Computed values

According to r2SCANh, Ag8InAl7O16 (silver indium aluminum oxide) in No. 1 has a bandgap calculated with spin–orbit coupling (SOC) of 1.84 eV, a density of 5.65 g/cm3 and an energy relative to the most stable decomposition products of 96 meV atom⁻¹. According to r2SCANh, AsBa8Nb15O48 in No. 8 has a bandgap calculated with spin–orbit coupling (SOC) of 3.54 eV, a density of 5.61 g/cm3 and an energy relative to the most stable decomposition products of 33 meV atom⁻¹. According to r2SCANh, SrCa7In16O32 in P-43m has a bandgap calculated with spin–orbit coupling (SOC) of 3.41 eV, a density of 5.65 g/cm3 and an energy relative to the most stable decomposition products of 22 meV atom⁻¹. At the DFT-HSE06 level, BiSc7In24S48 (bismuth scandium indium sulfide) in No. 146 shows a bandgap calculated with spin–orbit coupling (SOC) of 1.86 eV, a density of 4.53 g/cm3 and an energy relative to the most stable decomposition products of 51 meV atom⁻¹.